Simulation summary

r²SCAN+rVV10 predicts that a chemically disordered alloy of Al₀.₈₆₇Mn₀.₁₃₃Sb [F-43m] has an average magnitude of the local Mn spin moment (atomic spheres) of 4.10 Bohr magnetons. r²SCAN+rVV10 gives NaPbYO₃ [P2₁/m] a calculated minimum direct band gap with spin-orbit coupling of 2.76 eV.